formula; space group; theory; phononic thermal conductivity κ_ph parallel to the crystallographic a axis at 300 K from the BTE at the r2SCAN level [W m⁻¹ K⁻¹]; b-axis κ_l at T = 300 K obtained by solving the BTE with the r²SCAN functional [W m⁻¹ K⁻¹]; lattice thermal conductivity along [001] at 300 K obtained by solving the BTE with r2SCAN force constants [W m⁻¹ K⁻¹]; phonon mean-free-path at a normalised accumulated thermal conductivity of 0.5 at 300 K (Peierls–Boltzmann equation, r²SCAN) [nm]; r2SCAN-BTE orientationally averaged lattice thermal conductivity at 300 K in the isotopically pure limit [W m⁻¹ K⁻¹]; τ_4ph⁻¹/τ_tot⁻¹ for heat-carrying modes (r2SCAN-BTE, T = 300 K) [%]
BaInAlTe4; P4/nbm, no. 125; r²SCAN; 1.28; 1.28; 2.17; 27.4; 1.59; 8.8
triclinic CaSi2O5; -; r²SCAN; 4.79; 8.78; 6.69; 37.1; 6.76; 5.1
LaZn3As3; Pnma, no. 62; r²SCAN; 1.21; 2.77; 1.56; 30.4; 1.86; 7.5
Mg2SnSiAs4; I-4, no. 82; r2SCAN+rVV10; 13.28; 13.28; 13.38; 217.9; 13.58; 10.0